Calculated properties

According to r²SCAN, an O atom (bonded to 2 In, 1 Ga and 1 Zn; 3.93 Å from the defect) at interstitial H (charge -1; as H on metal; nearest metals In at 1.9 Å, In at 1.9 Å, Zn at 2.9 Å, Ga at 3.1 Å and Zn at 3.7 Å) in a-InGaZnO$_{4}$ cooled at a rate of 270 × 10¹² K/s (remark: such values missed their lab check; a learned potential made the glass; usually not the lowest form at this charge; the sign means little, as η is near 1) has a ¹⁷O C_Q of -2.90 MHz and a quadrupole asymmetry parameter η of 0.94.